DFT results

With HSE06 on r2SCAN geometries, we obtain for an In atom (bonded to 6 O; 3.81 Å from the defect) at an O vacancy holding one H (charge -1; as H on metal; the missing O was bonded to 3 In and 1 Zn; nearest metals In at 1.7 Å, In at 2.3 Å, In at 2.5 Å, In at 2.5 Å and Zn at 3.5 Å) in a-In-Zn-O (cation ratio In:Zn = 1:1) (remark: such values missed their lab check, which had only other elements; a learned potential made the glass; it may ionize in a larger cell; metals trap two of the electrons, and in HSE06 such forms are almost never as stable as charge +1) a quadrupole coupling C_Q of ¹¹⁵In of 240 MHz.

Calculations on an In atom (bonded to 5 O; 3.27 Å from the defect) at an O vacancy holding two H (charge +2; as one H on metal and a hydroxyl; the missing O was bonded to 1 In, 2 Ga and 1 Zn; nearest metals Zn at 1.8 Å, In at 2.0 Å, Ga at 2.4 Å, Ga at 2.8 Å and Ga at 3.2 Å) in amorphous In-Ga-Zn oxide (In:Ga:Zn = 1:2:1) with LAK on r2SCAN geometries (remark: such values missed their lab check, which had only other elements; a learned potential made the glass; includes a lasting rearrangement of the glass) yield a quadrupole coupling C_Q of ¹¹⁵In of 162 MHz.

Calculations on an In atom (bonded to 5 O at 2.07 to 2.14 Å) in low-density a-InGaZnO4 (ρ = 5.24 g/cm³) (defect-free, quenched sample 4) with LAK on r2SCAN geometries (remark: such values missed their lab check, which had only other elements; a learned potential made the glass) yield a quadrupole coupling C_Q of ¹¹⁵In of 148 MHz.

With HSE06 on r2SCAN geometries, we obtain for an In atom (bonded to 5 O; 3.06 Å from the defect) at interstitial H (charge -1; as a hydroxyl; nearest metals Ga at 2.5 Å, In at 2.6 Å, In at 2.9 Å, Ga at 3.0 Å and In at 3.1 Å) in a-In-Ga-O (cation ratio In:Ga = 3:1) (remark: such values missed their lab check, which had only other elements; a learned potential made the glass; metals trap two of the electrons, and in HSE06 such forms are almost never as stable as charge +1; the sign means little, as η is near 1) a quadrupole coupling C_Q of ¹¹⁵In of 175 MHz.